Calculated properties

Calculations on RuPt (space group P4/mmm, no. 123) with HSE06 yield a density of states within about 0.4 eV of the Fermi level of 0.945 states/eV per atom.
With r2SCAN+D3(BJ), we obtain for Zr3PtSe8 (space group P-3m1) (at 6 GPa) a density of states within about 0.4 eV of the Fermi level of 0.165 states/eV per atom.